DFT results

harmonic transition-state theory on RPBE//rev-vdW-DF2 predicts that the reaction HF* → F* + H* on Si-terminated PtSi(011) (axes b < a < c) precovered with 5.7 F per nm² (1.58 nm² cell) (remark: the surface itself rearranges; the layer rearranges into a lower form than its reference; an adsorbed state may be short-lived; counts from the reactant's rearranged layer; the top may be too high, as its layer is in a higher form than the reactant's) has a log10 of the backward rate constant in s⁻¹ (300 °C, per site at unit coverages) of -0.6.
rev-vdW-DF2 gives an adlayer of ZrCp on Al-terminated D023-ZrAl3(110) (lateral cell area: 2.45 nm²) a work function (2.0 per nm²) of 4.06 eV, a mean Bader charge per adsorbate (2.0 per nm²) of 0.62 e, a work function (2.9 per nm²) of 3.98 eV, a mean Bader charge per adsorbate (2.9 per nm²) of 0.56 e, a work function (3.3 per nm²) of 3.88 eV and a mean Bader charge per adsorbate (3.3 per nm²) of 0.52 e.
rev-vdW-DF2 predicts that chd adsorbed on Ir(111) precovered with 1.9 (Cp) per nm² (1.61 nm² cell, chd: 1,3-cyclohexadiene) (remark: this method missed its lab check on clean surfaces; the layer has a lower arrangement that the search missed; the clean surface's cell may differ in width) has a change in adsorption energy from the clean surface (positive if weaker) of 0.37 eV.
DD-PBE0 on HSE06 geometries gives Pt on Ga's site in zinc-blende GaAs (space group F-43m) (charge 0, spin 3/2, about Td symmetry, nucleus: As with 4 Ga at 2.45 to 2.46 Å, 10.12 Å from the atom with the most spin, mean of 12 alike) (remark: the ground state is unsure) a quadrupole coupling eQVzz/h of ⁷⁵As of 1.20 MHz and a net spin on the atom (in its Voronoi cell) of 0.009 electrons.
r2SCAN+rVV10 gives a C atom (in C4H10N; bonded to 3 H and C; one of 2 alike) of the adsorbed product of the step SiH2(NEt2)2 → SiH2(NEt2)* + NEt2* on clean (-111) face of HfO2 in the monoclinic phase (areal coverage of 0.76 per square nanometer) (remark: the product may have lower forms) a bond length C-H of 1.09 Å, a bond length C-C of 1.53 Å and a height above the adsorbate-free surface's top heavy atom of 2.7 Å.
rev-vdW-DF2 predicts that outward O diffusion at RuAl(110) (Al/Ru termination) (adsorbed oxygen at 10.5 atoms per nm² (8 per cell), only the most loosely bound atom below the surface, moving from its most favorable site between 2.15 and 4.3 Å deep to the most favorable one at most 2.15 Å deep) (remark: not checked against measurements) has an overall barrier (without zero-point energy) of 0.86 eV, a zero-point correction to the barrier of -0.02 eV and a rate prefactor (300 °C) of 5.8e+12 s⁻¹.
r2SCAN+rVV10 predicts that a gain peak (mostly the Ge-H stretch of GeH bonded to three Si) in the infrared difference spectrum (after less before, reacting groups only, field normal to the surface, 20 cm-1 line width) of the step H2O(g) → OH* + H* (at neighbouring atoms of two dimers in one row (bare Ge and bare Ge)) on clean Si(001)-2×1 (2.4 nm² cell) (remark: the product may have lower forms) has a harmonic wavenumber of 2100 cm-1.
r2SCAN+rVV10//rev-vdW-DF2 predicts that CH3N(CH2)CH3 adsorbed on Al-terminated Ni2Al3(10-11) (remark: the same calculation in rev-vdW-DF2 missed its lab check) has a formation energy (against CH4(g), NH3(g) and H2(g)) of 1.61 eV.
PBEsol on r2SCAN+rVV10 geometries gives a free-standing (101) slab of tetragonal (P42/nmc) Hf0.5Zr0.5O2 with 6 cation layers (indexed on a 3.6 × 3.6 × 5.2 Å cell, Hf and Zr in alternate planes, with 2 H2O taken up on each face, doped with 1 Sr for Hf and 1 O vacancy per 45 Å² cell, dopants in the middle layers) (remark: not checked against measurements) a solution energy (taking up rock-salt SrO and giving off monoclinic HfO2) of -0.102 eV per Sr.
PBEsol ΔSCF on r2SCAN+rVV10 geometries gives an O atom (in C6H15O3Ti; bonded to C and Ti, and to Ga of the surface) of the adsorbed product of the step O-Ti(OiPr)3* + H2O → O-Ti(OH)(OiPr)2* + iPrOH (earlier: Ti(OiPr)4 binds at O-H and loses OiPr as iPrOH) on amorphous InGaZnO4 surface at a coverage of 6.9 OH per nm² (areal coverage of 0.86 per square nanometer) (remark: not checked against measurements; one small patch, and a learned potential made the glass; the surface is metastable, as it has a lower form; the product may have lower forms) a core-level O 1s binding-energy shift (relative to O bonded to C and Ti in gaseous Ti(OiPr)4) of 0.13 eV.
PBEsol on r2SCAN geometries gives a Pd-on-Ta substitution in TaN (space group P-62m, no. 189) (lowest-energy inequivalent site, rich limits bounded by the elemental phases or spontaneous vacancy formation, competing compounds not considered) (remark: not checked against measurements; may not be converged with the cell's size) a solution energy (Ta-rich, Pd from bulk Pd) of 3.63 eV and a solution energy (N-rich, Pd from bulk Pd) of 0.94 eV.
r2SCAN+rVV10//rev-vdW-DF2 predicts that the reaction Ti(N(CH3)2)3Cp(g) + 3/2 (CH3)2NNH2(g) → TiN(s) + CpH(g) + 3/2 HN(CH3)2(g) + 3 CH3NCH2(g) + H2(g) + 1/2 NH3(g) (remark: this method missed its lab check, putting depositions too far uphill) has an electronic reaction energy of 1.04 eV, a reaction free energy with each gas at 1 bar (200 °C) of -2.78 eV, a reaction free energy with each gas at 1 bar (300 °C) of -3.46 eV and a reaction free energy with each gas at 1 bar (400 °C) of -4.14 eV.
RPBE//rev-vdW-DF2 gives the reaction Rh(EtCp)(CO)2* → Rh(cyclo[C(CHCH3)CHCHCHCH])(CO)2* + H* on Rh(111) precovered with 1.3 (EtCp) per nm² (lateral cell area: 1.57 nm²) an activation barrier from the adsorbed reactant of 0.81 eV and an energy of the transition state relative to the gas-phase reactant of -0.17 eV.
HSE06 on r2SCAN+rVV10 geometries gives a bilayer of GaSe-type Ga2SSe (S-Ga-Ga-Se from the bottom) on GaSe-type Ga2SSe (Se-Ga-Ga-S from the bottom) in AbbA BaaB stacking (sites lettered from the bottom, anions in capitals) (remark: not checked against measurements) a calculated band gap of 2.7 eV.
HSE06 on r2SCAN geometries predicts that an O atom (bonded to 4 In; 2.95 Å from the defect) at an O vacancy (charge 0; the missing O was bonded to 2 In and 2 Zn; nearest metals In at 1.3 Å, Zn at 2.1 Å, In at 2.4 Å, Zn at 3.1 Å and Zn at 3.1 Å) in amorphous In-Ga-Zn-O (In:Ga:Zn = 2:1:3) (remark: such values missed their lab check; a learned potential made the glass) has a quadrupole coupling C_Q of ¹⁷O of 3.35 MHz.
HSE06 ΔSCF on r2SCAN+rVV10 geometries predicts that a surface N atom (bonded to 3 Ga, and to C of the adsorbate; level with the adsorbate-free surface's top heavy atom) beside intact adsorbed CO on bare GaN (10-10) substrate (areal coverage of 1.01 per square nanometer) (remark: its lab check passed, but had no case like this) has a core-level N 1s binding energy (from the vacuum level of the adsorbate-free surface, calibrated to one measured line) of 401.89 eV and a core-level N 1s binding-energy shift (relative to the substrate's own line) of 0.10 eV.
transition-state theory with Eckart tunneling on PW6B95-D3(BJ)//ωB97X-D3(BJ) gives the gas-phase conversion of TiF2I2 to TiF3I via protonolysis by HF with release of HI (remark: the same calculation in ωB97M-V missed its lab check on rates) a log10 of the rate constant in cm³ molecule⁻¹ s⁻¹ (100 °C, high-pressure limit) of -17.4, a log10 of the rate constant in cm³ molecule⁻¹ s⁻¹ (200 °C, high-pressure limit) of -16.4, a log10 of the rate constant in cm³ molecule⁻¹ s⁻¹ (300 °C, high-pressure limit) of -15.8 and a log10 of the rate constant in cm³ molecule⁻¹ s⁻¹ (400 °C, high-pressure limit) of -15.3.
r2SCAN+rVV10//rev-vdW-DF2 predicts that atomic Br adsorbed on Al-terminated Al3Ta(110) precovered with 9.3 C per nm² (1.4 nm² cell) (remark: the same calculation in rev-vdW-DF2 missed its lab check on clean surfaces; the surface itself rearranges; the layer has a lower arrangement that the search missed; the search may have missed a lower arrangement of the layer; may include a further rebuilding of the surface) has an adsorption energy (negative if bound) of -4.54 eV.
HSE06 on r2SCAN geometries predicts that a Ga atom (neighbours O at 1.82, 1.85 and 1.93 Å; nearest metal Ga at 2.61 Å; 3.27 Å from the defect) with the most spin in its sphere at an O vacancy holding one H (charge 0; as H on metal; the missing O was bonded to 3 Ga; nearest metals Ga at 1.5 Å, Ga at 2.0 Å, Ga at 3.0 Å, Ga at 3.2 Å and Ga at 3.3 Å) in amorphous Ga2O3 (remark: a learned potential made the glass; this form is never the stable one in HSE06) has a net s spin on the atom (in its PAW sphere) of 0.107 electrons, a net p spin on the atom (in its PAW sphere) of 0.102 electrons and a net d spin on the atom (in its PAW sphere) of 0.016 electrons.
r2SCAN with semicore states gives a Ga atom (bonded to 5 O at 1.85 to 2.07 Å) in amorphous GaZnO_x (Ga/Zn = 2/1) (sample 3, generated by quenching, no defect introduced) (remark: such values missed their lab check; a learned potential made the glass) a quadrupole coupling C_Q of ⁷¹Ga of 20.8 MHz.
DD-PBE0 on HSE06 geometries predicts that interstitial Mn in zinc blende SiGe (space group F-43m, no. 216) (an ordered alloy, charge +2, spin 5/2, about Td symmetry, nucleus: Ge with 4 Si at 2.40 Å, 4.91 Å from the atom with the most spin, mean of 4 alike) (remark: the isotropic part lacks core polarization) has an isotropic ⁷³Ge hyperfine coupling a of -0.55 MHz and an axial ⁷³Ge hyperfine coupling b (A∥ = a + 2b) of -0.34 MHz.
LAK on r2SCAN geometries gives an O atom (bonded to 1 Ga and 3 Zn; 3.60 Å from the defect) at an O vacancy holding one H (charge -1; as H on metal; the missing O was bonded to 4 Zn; nearest metals Zn at 1.6 Å, Zn at 1.8 Å, Zn at 2.1 Å, Zn at 2.3 Å and Zn at 3.1 Å) in amorphous Ga-Zn oxide (Ga:Zn = 1:5) (remark: such values missed their lab check; a learned potential made the glass; it may ionize in a larger cell; metals trap two of the electrons, and in HSE06 such forms are almost never as stable as charge +1) a quadrupole coupling C_Q of ¹⁷O of 3.46 MHz.
r2SCAN-D4//ωB97X-D3(BJ) gives the gas-phase dissociative electron attachment e⁻ + Nb(SiMe3)F4 → Nb(SiMe3)F3 + F⁻ (remark: not checked against measurements) a thermochemical threshold energy at 0 K of 2.26 eV.
ωB97M-V/SMD//B3LYP-D4 gives hydrolysis of the Si–O bond in the SiO2 cluster model Si(OSiH3)(OH)2-OSiH3 by H2O in aqueous solution (2 additional explicit water molecules, pure water, associative mechanism) (remark: this method missed its lab check) a gas-phase electronic part of the Gibbs energy barrier at 25 °C of 22.8 kJ/mol, a continuum solvation part of the Gibbs energy barrier at 25 °C of -5.0 kJ/mol, a zero-point part of the Gibbs energy barrier at 25 °C of 16.3 kJ/mol, a thermal enthalpy part of the Gibbs energy barrier at 25 °C of -9.5 kJ/mol and an entropic (-TΔS) part of the Gibbs energy barrier at 25 °C of 65.9 kJ/mol.